Compound	Symmetry	System	Functional	Remark	Result
trigonal BaSi₂	P3̄m1	(112̄0) in-plane biaxial strain of -2.25%	DFT-LDA	-	density of states within about 0.2 eV of the Fermi energy 0.354 states/eV per atom; average electron speed at the Fermi level 5.829 10⁵ m/s; orientationally averaged unscreened plasma frequency 4.050 eV
CoSi	Immm	-	GGA-PBEsol	-	density of states within about 0.2 eV of the Fermi energy 0.567 states/eV per atom; average electron speed at the Fermi level 2.873 10⁵ m/s
SnSi3Ge4	P3m1	-	r²SCAN+rVV10	-	density of states within about 0.2 eV of the Fermi energy 0.080 states/eV per atom
CdAl₃N	Pm3̄m	-	HISS	doubtful	density of states within about 0.2 eV of the Fermi energy 0.283 states/eV per atom